PBEsol run on sphalerite-structure GaN:(Sr,Sn) with 12.5 at.% Sr and 12.5 at.% Sn relative to all cations, unstressed, disorder represented by a single Ga36Sr6Sn6N48 quasirandom cell (remark: not checked against measurements) finished: energy relative to the wurtzite phase = 17.6 meV per formula unit
r2SCAN+rVV10 on rescaled PBEsol geometries run on Ir (Fm-3m, cubic), [001]-oriented step edge on the (110) face, obtained from the unreconstructed stepped (210) surface with single-layer steps and 4.1 Å terraces (remark: this method missed its lab check) finished: step formation energy per period = 385 meV, step formation energy per length = 100.1 meV/Å
DD-RSH-CAM run on cristobalite-like GeSe2 (I-42d, tetragonal), Ir_Ge defect (remark: a further charge may be stable) finished: highest stable charge = 1 e
RPBE run on Ni (Fm-3m), In on Ni's site next to a vacancy of Ni, in the lowest form on its migration path finished: local moment on the solute = -0.1 μB, change in the total moment from the defect = -2.8 μB
r2SCAN run on (V_N + F) near the interface of polar-oriented GaN with overlying Si3N4, interface 1 between GaN (Ga face, (0001)) and amorphous Si3N4, 1.5 Å into the Si3N4 (remark: one site in one model; the defect moves or rebonds away from this site; not checked against measurements) finished: binding energy (positive if bound) relative to a free F atom (charge +1 before and after) = 4.54 eV, binding energy (positive if bound) relative to a free F atom (charge 0 before and after) = 5.91 eV, binding energy (positive if bound) relative to a free F atom (Fermi level at the VBM of GaN) = 5.92 eV, binding energy (positive if bound) relative to a free F atom (Fermi level at mid-gap of GaN) = 5.18 eV, binding energy (positive if bound) relative to a free F atom (Fermi level at the CBM of GaN) = 4.98 eV
r2SCAN run on amorphous Ga-Zn mixed oxide with a molar Ga-to-Zn ratio of 2:1, Zn atom (bonded to 4 O; 3.98 Å from the defect) at an O vacancy with one H 3.5 Å away (charge -1; as H on metal; the missing O was bonded to 2 Ga and 1 Zn; the metals nearest to the vacant site are Ga at 1.3 Å, Ga at 1.8 Å, Zn at 2.1 Å, Ga at 3.2 Å and Ga at 3.5 Å) (remark: such values missed their lab check; a learned potential made the glass; metals trap two of the electrons) finished: quadrupole coupling C_Q of ⁶⁷Zn = 36.7 MHz, field-gradient asymmetry η = 0.38
optB88-vdW//rev-vdW-DF2 run on Rh(CH2CHCH2)2(CH2CHCH)* dissociation into Rh(CH2CHCH2)2* and CH2CHCH* on Rh(100) (remark: this method puts whole depositions too far uphill; a bond is so stretched that an adsorbate may be little more than its pieces) finished: reaction energy (each species adsorbed separately) = -0.29 eV
HSE06 run on C (Fd-3m, cubic), Be_C-V_C pair, charge -1, spin 1/2, about Cs symmetry, nucleus: Be with 3 C at 1.74 to 1.81 Å, part of the defect, 2.31 Å from the atom with the most spin finished: principal ⁹Be hyperfine value (smallest in size) = 4.11 MHz, principal ⁹Be hyperfine value (middle in size) = 6.21 MHz, principal ⁹Be hyperfine value (largest in size) = 7.77 MHz
r2SCAN run on cubic GaAs, N_As-Si_As pair, charge -1, Cs symmetry, local vibrational mode: the 4th highest of 6 finished: isotope shift of the harmonic wavenumber (³⁰Si in place of ²⁸Si at the defect's Si) = -10.5 cm-1
harmonic transition-state theory on RPBE//rev-vdW-DF2 run on β-H elimination from adsorbed CpRu(CO)2(C2H5) to CpRu(CO)2(C2H4)* + H* on Ru(0001) precovered with 7.5 CO/nm², lateral cell area: 1.59 nm² (remark: may be too fast, as any rise to the separated fragments isn't counted; the reactant is unbound in this method, so this means little) finished: log10 of the forward rate constant in s⁻¹ (200 °C) = 0.2, log10 of the forward rate constant in s⁻¹ (300 °C) = 2.4, log10 of the forward rate constant in s⁻¹ (400 °C) = 4.0
RPBE//r2SCAN+rVV10 run on Ge(111) terminated with one H per outermost Ge atom, etch step (*Ge)2GeI2 + HI(g) → (*Ge)GeI3 + *GeH (HI breaking the Ge-Ge back bond; once the site has reacted with 1 HI), A = 1.25 nm² per surface cell (remark: not checked against measurements) finished: adsorption energy before reaction (negative if bound) = 0.06 eV, reaction energy (from the separated reactants to the product) = 0.07 eV
r2SCAN run on In-Ga-Zn oxide (amorphous, 3:1:1 metal atomic ratio), O atom (bonded to 1 In and 3 Zn; 3.63 Å from the defect) at interstitial H (charge -1; as a hydroxyl; nearest metals Ga at 2.4 Å, Ga at 2.4 Å, In at 3.0 Å, In at 3.0 Å and Zn at 3.3 Å) (remark: not checked against measurements; a learned potential made the glass; metals trap two of the electrons, and in HSE06 such forms are almost never as stable as charge +1; includes a lasting rearrangement of the glass; without the cell's charged background, about 0.2 eV higher per unit of positive charge; with the core hole its sign may differ) finished: initial-state O 1s binding-energy shift (relative to its element's mean in the defect-free film) = 0.38 eV, initial-state O 1s binding-energy shift (relative to the same atom without the defect) = -0.17 eV
DD-PBE0 on HSE06 geometries run on cubic Y2O3 (Ia-3, cubic), Zr_Y defect, charge 0, spin 1/2, on the Y site with 6 O at a mean 2.28 Å, about C3 symmetry, nucleus: Y with 6 O at 2.25 to 2.32 Å, 3.5 Å from the atom with the most spin, mean of 3 alike (remark: hardly checked against measurements for such a metal; the isotropic part lacks core polarization) finished: isotropic ⁸⁹Y hyperfine coupling a = -3.14 MHz, axial ⁸⁹Y hyperfine coupling b (A∥ = a + 2b) = -0.11 MHz
ωB97M-V/SMD//B3LYP-D4 run on wet-etch step in which HF in water breaks the Si–Si bond of the SiH3-SiH3 model of silicon, 1 M etchant, 4 more waters treated explicitly, associative channel (remark: this method missed its lab check; a structure keeps a stray imaginary mode) finished: electronic energy of the second transition state relative to the separated reactants (Si-Si breaks and H transfer) = 60.7 kJ/mol
ωB97M-V on a saddle from the learned potential OrbMol-v2 run on the gas-phase ligand exchange HfI4 + Al(C2H5)3 → Hf(C2H5)I3 + Al(C2H5)2I (remark: not checked against measurements; DFT didn't confirm this saddle) finished: transition-state electronic energy relative to the separated reactants (singlet path, step 2 of 2) = -54.6 kJ/mol
r2SCAN+rVV10//rev-vdW-DF2 run on reaction cyclo[C(CH)CCCHCH]* → cyclo[CCCCHCH]* + CH* on Al-terminated D023-ZrAl3(110) (remark: the same calculation in rev-vdW-DF2 missed its lab check) finished: activation barrier from the adsorbed reactant = 1.75 eV
rev-vdW-DF2 run on bare La2O3(0001) in its hexagonal polymorph, ordered monolayer of the alcohol C10H5F17O (R-OH → RO* + H*, R = 1H,1H,2H,2H-perfluorodecyl, H* on a surface anion), coverage 3.74 molecules nm⁻², 2 per surface cell (remark: this kind of calculation missed its lab check; such tilts were far too large; includes a rearrangement of the surface) finished: mean tilt of the tails from the surface normal = 29 degrees
ωB97M(2) with measured sublimation enthalpies run on reaction CoCp(CO)2(g) + 1/2 CH3CH2OH(g) → Co(s) + CpH(g) + 1/2 CH3CHO(g) + 2 CO(g) (remark: the same calculation in ωB97M-V missed its lab check) finished: reaction enthalpy at 298 K = 3.34 eV
r2SCAN run on amorphous In-Ga mixed oxide with a molar In-to-Ga ratio of 1:2, In atom (bonded to 4 O at 2.04 to 2.16 Å), pristine, quenched model 4 (remark: such values missed their lab check, which had only other elements; a learned potential made the glass) finished: quadrupole coupling C_Q of ¹¹⁵In = -209 MHz, field-gradient asymmetry η = 0.36
LC-ωPBE-D3(BJ)/SMD//B3LYP-D4 run on aqueous cleavage of the Sn-O bond of Sn(CH3)(OH)2-OSn(OH)2CH3 (a cluster model of a tin-oxo resist) by HF with H3O⁺, 3 extra explicit H2O, [preassociated etchant] = 1 M, via initial coordination of the entering group to the metal (remark: this method missed its lab check; the metal has fewer neighbors than in many solids, so may react far more easily than its film; the metal may hold too few waters; ωB97M-V's barriers on metals are below measured ones; forms with a further bridge, which can be much lower, were left out) finished: Gibbs energy barrier at 25 °C (largest rise from the reactants or any minimum reached first) = 36.5 kJ/mol, log10 of the Eyring rate per bond in s⁻¹ (25 °C, 1 mol/L of preassociated etchant) = 6.4
HSE06-D3(BJ)//r2SCAN+rVV10 with a ωB97M-V cluster correction run on (100) surface of Si0.5Ge0.5 in the 2×1 reconstruction with one H at each end of every dimer, etch step (*Ge)(*Si)Ge(OH)2 + H2O(g) → (*Ge)Ge(OH)3 + *SiH (H2O breaking the Ge-Si back bond; once the site has reacted with 1 H2O), at the Ge initially bonded to O at 1.79 and 1.80 Å, Si at 2.40 Å and Ge at 2.44 Å, breaking its 2.40 Å bond, 1.22 nm² cell (remark: not checked against measurements; one random arrangement of the alloy) finished: adsorption energy before reaction (negative if bound) = -0.45 eV, reaction energy (from the separated reactants to the product) = -0.03 eV
PBEsol run on a single Al adatom on Nb(110) (remark: the same calculation in r2SCAN+rVV10 missed its lab check on metal adatoms) finished: adsorption energy from the free atom (negative if bound) = -3.690 eV
RPBE on rescaled r2SCAN geometries run on Mo (Im-3m, cubic), substitutional-interstitial W-C pair (W on the Mo site), separated by 2.18 Å, 4 host atoms adjacent to both, 5 Mo around C, 108-site supercell (remark: not checked against measurements) finished: binding energy (positive if they attract) = -0.051 eV
r2SCAN run on TaN (P-62m, hexagonal), boron trapped by the nitrogen vacancy, nearest neighbors of B: 5 Ta finished: shortest B-Ta distance = 2.13 Å, distance of B from the nearest ideal N site (a vacated one) = 0.02 Å